Simulation summary

With DFT-PBEsol, we obtain for the tetragonal Ni₃Sb(100) surface [No. 139] (slab thickness = 3.7 Å) a calculated VBM–CBM gap of 0.00 eV. Calculations on a neutral vacancy on the N sublattice (VN) in rhombohedral CrZrCN [No. 160] (28-atom simulation cell) with DFT-PBEsol (remark: not the ground state) yield a density of states within about 0.4 eV of the Fermi energy of 0.579 states/eV per atom, a spin polarization near the Fermi level of 42.75 %, a total magnetic moment per cell of 12.97 μ_B and a maximum local spin moment of 1.848 μ_B. Calculations on Hf at the La position (HfLa) in tetragonal La₂Pt₃Ga₄Al [No. 115] (1 in every 8 substituted) with DFT-HSE06 yield a density of states within about 0.4 eV of the Fermi energy of 0.434 states/eV per atom. With DFT-PBEsol, we obtain for a freestanding sheet of trigonal IrNi₃Se₈ [No. 164] (3 monolayers) an electron work function of 5.00 eV.